r²SCAN+rVV10 gives a t-Hf0.5Zr0.5O2 (001) slab in vacuum (P42/nmc, 6 cation layers) (hkl referred to a 3.6×3.6×5.2 Å cell, Hf/Zr alternating planes, in-plane cell optimized but areas taken as cut, clean surfaces) (remark: not checked against measurements; the film left that phase as it relaxed, and what it became depends on the search) a higher principal in-plane strain relative to the bulk lattice, positive if tensile of 8.10 %.